compound  symmetry  functional  ΔH_f [eV per atom]
L12 TaIr₃  Pm3̄m, #221  r2SCAN meta-GGA  -0.8
Sr₃MgCd₃  C2/m, #12  r2SCAN+rVV10  -0.3
Hf₅CSb₃  P6₃/mcm, #193  r2SCAN meta-GGA  -0.7
Sr7In3O2  I4/mmm  r2SCAN meta-GGA  -1.2
Ti₄TaAl₃  I4/mcm, #140  r2SCAN meta-GGA  -0.3
La₆Ir₃Pd  Amm2, #38  r2SCAN meta-GGA  -0.7
BaNd₂NiO₅  Immm, #71  HSE06 hybrid DFT  -2.8
ScInS2  R-3m  HSE06 hybrid DFT  -1.4
Sc10Ge3Sb3  Amm2  r2SCAN meta-GGA  -0.9
Ba₂Ca₂As₂O  I4/mmm, #139  r2SCAN+rVV10  -2.0
Sr₂AgAl₇  P4mm, #99  r2SCAN meta-GGA  -0.3
Ca₂V₃O₈  C2/m, #12  HSE06 hybrid DFT  -2.9